DFT results

Compound & Space group & System & Functional & Remark & Result & observed \\
\hline
(010) monoclinic Ni$_{3}$Te$_{2}$ surface & P2$_{1}$/m, #11 & 5.6 Å thick layer & PBE & doubtful: it includes the strain energy of another functional's geometry & specific surface energy 0.82 J m⁻² & - \\
zinc-blende SnGe & - & P$_{Ge}$ center, with 12.5% phosphorus & PBE+D3 & - & density of states within about 0.4 eV of the Fermi energy 0.169 states/eV per atom & - \\
niobium nitride & - & slab cut parallel to the (11$\bar{2}$0) plane, t ≈ 9 Å, outermost Nb atoms replaced with Sc & PBEsol & - & WF 2.96 eV & - \\
InOBr & Pmmn & - & PBE+D3(BJ) & - & m$_{e}$* 0.26 m_0 & - \\
tetragonal TiTaRu$_{4}$Al$_{2}$ & P4/mmm, #123 & - & PBE & doubtful & density of states within about 0.4 eV of the Fermi energy 0.462 states/eV per atom & - \\
hexagonal zinc sulfide & - & - & PBE & - & formation enthalpy -0.80 eV/atom & ZnS (phase not stated): formation enthalpy = -205.6 kJ/mol, or -1.065 eV/atom (298 K) \\
hcp iridium & P6$_{3}$/mmc, #194 & neutral V$_{Ir}$ center, 36-atom simulation cell, with respect to the elemental phases & PBEsol & doubtful & E$_{form}$ 1.43 eV & Ir (Fm-3m): vacancy formation energy = 1.97 eV \\
rhombohedral gallium phosphide & R$\bar{3}$m, #166 & neutral Ga$_{P}$ center, 28-atom supercell at +0.75% (0001) epitaxial strain & r2SCAN & doubtful: the moment doesn't fit the electron count, so bands are partly filled on this k-mesh & net spin magnetic moment per cell 1.103 μ_B; maximum local spin moment 0.122 μ_B & - \\
tetragonal Ti$_{6}$InAlC$_{2}$ & P4/mmm, #123 & Zn$_{Al}$ center, 1 in every 4 substituted & MACE-MPA-0 (machine-learned potential) & - & substitution energy E$_{sub}$ 0.72 eV & - \\
(010) monoclinic PdNiSi$_{2}$ surface & P2$_{1}$/m, #11 & 6.8 Å thick layer & r2SCAN & doubtful: it includes the strain energy of another functional's geometry & specific surface energy 1.65 J m⁻² & - \\
Sc2CN & P4/mmm & (110) surface, 11.5 Å film & r2SCAN & - & WF 4.22 eV & - \\
monoclinic KO$_{3}$Cl & - & neutral V$_{Cl}$ center, 40 atoms/cell & PBEsol & - & average outward movement of the atoms coordinating the defect site -0.526 Å; largest host-atom relaxation distance 1.338 Å & - \\
monoclinic BiSbTe$_{3}$ & C2/m, #12 & free-standing 2D crystal, layer count 1 & PBE+D3(BJ) & - & formation enthalpy -0.08 eV/atom & - \\
hexagonal tin carbide & P6$_{3}$mc, #186 & neutral V$_{C}$ center (site 2 of 2), 32 atoms/cell & r2SCAN & - & average outward movement of the atoms coordinating the defect site -0.046 Å; largest host-atom relaxation distance 0.109 Å & - \\
BiP2V3C6 & - & sheet & SevenNet-l3i5 (machine-learned potential) & doubtful: the cell and its end members may not have kept one structure & ΔE$_{mix}$ vs. isostructural 2D BiVC$_{2}$ and 2D PVC$_{2}$ -65.23 meV atom⁻¹ & - \\
orthorhombic MnFePtNi$_{5}$ & Pmm2, #25 & Au$_{Pt}$ center (next to 4 Mn, 6 Ni and 2 Pt), 1 in every 4 substituted & PBE & - & density of states within about 0.4 eV of the Fermi energy 0.768 states/eV per atom; spin polarisation near the Fermi level -32.40 %; net spin magnetic moment per cell 39.69 μ_B; maximum local spin moment 3.415 μ_B & - \\